Computed values

Formula; Space group; Case; Theory; Remark; Result
hexagonal TaSi2; P6222; 0.2 at.% excess Si; r2SCAN + transition-state theory with r2SCAN vibrations; "this method missed its lab check on diffusion in compounds; a lower path may exist"; "Arrhenius activation energy of the c-axis mass-transport diffusion coefficient of Ta (not the tracer coefficient) at 300 °C 4.58 eV; log10 of the mass-transport (non-tracer) diffusion coefficient of Ta along the c axis in cm²/s at 100 °C -66.1; log10 of the mass-transport (non-tracer) diffusion coefficient of Ta along the c axis in cm²/s at 300 °C -44.5; log10 of the mass-transport (non-tracer) diffusion coefficient of Ta along the c axis in cm²/s at 400 °C -38.5; pre-exponential factor of the net-transport (non-tracer) diffusion coefficient of Ta along the c axis 7e-05 cm²/s; activation volume of the non-tracer, net-transport diffusivity of Ta in the [001] direction -0.11 atomic volumes"
tetragonal Ta2Si; I4/mcm; 0.2 at.% excess Si; RPBE + transition-state theory with r2SCAN vibrations; "the same calculation in r2SCAN missed its lab check on diffusion in compounds; a lower path may exist"; "Arrhenius activation energy of the c-axis mass-transport diffusion coefficient of Ta (not the tracer coefficient) at 300 °C 4.14 eV; log10 of the mass-transport (non-tracer) diffusion coefficient of Ta along the c axis in cm²/s at 100 °C -60.4; log10 of the mass-transport (non-tracer) diffusion coefficient of Ta along the c axis in cm²/s at 300 °C -40.9; log10 of the mass-transport (non-tracer) diffusion coefficient of Ta along the c axis in cm²/s at 400 °C -35.5"